Formula & Space group & Case & Functional & Remark & Result \\
\hline
Sr-Au-Ga compound Sr$_{2}$Au$_{3}$Ga & Pmm2 & - & PBEsol & - & density of states within about 0.4 eV of the Fermi level 0.513 states/eV per atom \\
FeSi-type AlPt & - & platinum-site copper (CuPt), 1 of 16 replaced & r2SCAN+SOC & - & density of states within about 0.4 eV of the Fermi level 0.117 states/eV per atom \\
Co$_{6}$ScGe$_{4}$Si$_{2}$ & P6/mmm & (10$\bar{1}$1) surface plane, d$_{slab}$ = 11.2 Å & r2SCAN & - & mean distance to the nearest neighbour 2.358 Å; distance between the film's outermost nuclei 10.23 Å; shortest distance between two atoms 2.259 Å \\
lanthanum aluminum silicide La$_{2}$AlSi & Pmc2$_{1}$ & neutral lanthanum monovacancy (VLa) (15-fold site), 32-atom supercell, elemental reference states & LDA & doubtful: it includes the strain energy of another functional's geometry & formation energy 3.21 eV \\
yttrium tin telluride Y$_{3}$SnTe$_{2}$ & Immm & - & HSE06 & - & density of states within about 0.4 eV of the Fermi level 0.282 states/eV per atom \\
strontium zinc aluminum silicide SrZn$_{2}$AlSi & I4mm & (100) surface plane, d$_{slab}$ = 4.2 Å & r2SCAN+D3(BJ) & - & work function 3.45 eV \\
Ga$_{4}$HgP$_{4}$Se & R3m & (11$\bar{2}$0) surface plane, d$_{slab}$ = 5.8 Å & PET-OMat-S (machine-learned potential) & - & surface energy 0.58 J/m² \\
BaAu2Ga2 & I4/mmm & (100) surface, 4.5 Å film & HSE06 & - & computed band gap 0.00 eV \\
La3Ir7Rh2 & R-3m & - & MACE-MPA-0 (machine-learned potential) & - & shear modulus (Hill average) 54.82 GPa; Young's modulus (Hill average) 149.3 GPa; Poisson's ratio (Hill average) 0.362; longitudinal speed of sound in a polycrystal 4.176 km/s; transverse speed of sound in a polycrystal 1.943 km/s; elastic Debye temperature 245.2 K \\
Zr-Ta-Co-Ni compound ZrTaCo$_{2}$Ni$_{2}$ & Imm2 & - & HSE06 & doubtful: the average over energy may be far from the value at the Fermi level itself, and can even change the other way & density of states within about 0.4 eV of the Fermi level 0.557 states/eV per atom \\
Fe-Pt compound Fe$_{3}$Pt & Pm$\bar{3}$n & platinum-site gold (AuPt), 1 of 8 replaced & PBEsol & - & density of states within about 0.4 eV of the Fermi level 0.890 states/eV per atom; spin polarisation near the Fermi level -45.28 %; net spin moment of the cell 67.25 μB; largest spin moment on one atom 2.711 μB \\
D019 GaMn$_{3}$ & P6$_{3}$/mmc & gallium-site iron (FeGa), 1 of 6 replaced & r2SCAN & not the ground state & lattice constant a 5.501 Å; lattice constant c 4.448 Å; mean distance from the doped site to its 12 nearest neighbours 2.704 Å; change in volume per atom 1.099 % \\
Ta-Mo compound Ta$_{4}$Mo$_{3}$ & R3m & (11$\bar{2}$0) surface plane, d$_{slab}$ = 4.5 Å & EAM (force field) & - & surface energy 2.12 J/m² \\
calcium copper zinc germanide Ca$_{2}$Cu$_{4}$ZnGe$_{3}$ & P$\bar{4}$m2 & neutral carbon at an interstitial site ($\mathrm{C_{i}}$), 30-atom supercell, elemental reference states & HSE06 & doubtful: it includes the strain energy of another functional's geometry & formation energy 3.21 eV \\
Sr-Au-Al compound Sr$_{2}$AuAl$_{7}$ & P4mm & aluminum-site gallium (GaAl) (site 1 of 5), 1 of 28 replaced & HSE06 & doubtful: it includes the strain energy of another functional's geometry & substitution energy -0.29 eV \\
scandium platinum germanide ScPtGe & Pnma & platinum-site palladium (PdPt), 1 of 8 replaced & r2SCAN & - & substitution energy 0.59 eV \\